Simulation summary

According to HSE06, the (100) surface of HfCoGe2 in P4/nmm (11.3 Å film) has a DOS near E_F (about ±0.2 eV) of 0.309 states/eV per atom.
According to SOGGA, ordered PtS1.5Te0.5 in No. 6 has a DOS near E_F (about ±0.4 eV) of 0.215 states/eV per atom.
At the PET-OMAD-S (machine-learned potential) level, Ga3Cu3Pd in No. 176 shows a bulk modulus K of 117 GPa.
According to optB88-vdW, Ag3Pt2(10-11) surface in No. 166 (9.6 Å thick film) (remark: doubtful: it includes the strain energy of another functional's geometry) has a specific surface energy of 1.46 J/m².
At the PBEsol+DMFT level, AlCoIr2 in No. 156 shows a theoretical band gap of 0.00 eV.
At the LDA level, TiTl2LiCl6(10-10) surface in No. 148 (8.0 Å thick film) shows a work function Φ of 4.33 eV.
According to PBEsol, D019 AlNi3(0001) surface (8.1 Å thick film) has a theoretical band gap of 0.00 eV. Measurements on bulk AlNi3 (Cu3Au type, Pm-3m) find a band gap of 0 eV (a metal, no gap).
At the r2SCAN level, Ta substituting for Pb (site 1 of 2) in Pb3O4 in No. 55 (1 out of 12) shows a ΔE_sub of -6.76 eV.
According to r2SCAN, In4Rh2IrBa in No. 166 has a lattice parameter along the a axis of 4.509 Å, a c of 30.85 Å, a theoretical density of 9.123 g cm⁻³, an average nearest-neighbor distance ⟨d_NN⟩ of 2.844 Å and a shortest nearest-neighbor distance of 2.728 Å.
According to rev-vdW-DF2, a neutral Se-on-Sn antisite defect (site 1 of 2) in Sn3TaSe8 in No. 164 (36-site supercell) has a DOS near E_F (about ±0.4 eV) of 0.237 states/eV per atom.
According to rVV10, a 2D sheet of NbTe2 in No. 194 (3-layer-thick film) has a work function Φ of 4.78 eV.
According to r2SCAN, Mn substituting for Cu in 2H-CuYO2 (1 out of 8) has a total magnetic moment per cell of 4 μB and a largest local spin magnetic moment μ_spin of 3.537 μB.
At the HSE06 level, a neutral Si vacancy in TaSiTe in P4/nmm (24-atom cell, from the pure elements) (remark: doubtful: it includes the strain energy of another functional's geometry) shows an E_f of 2.93 eV.
According to PBEsol, Mg substituting for Sc in ScTi2InC in P2/m (1 in 6) has a DOS near E_F (about ±0.4 eV) of 0.646 states/eV per atom.
At the r2SCAN level, Ir substituting for Hf (10-fold site) in Hf3Te2 in No. 139 (1 out of 15) (remark: doubtful: it includes the strain energy of another functional's geometry) shows a ΔE_sub of 0.33 eV.
According to LDA, Fe3CoPtNi3 in Fmmm (remark: doubtful: it includes the strain energy of another functional's geometry) has a formation energy per atom of -0.03 eV per atom.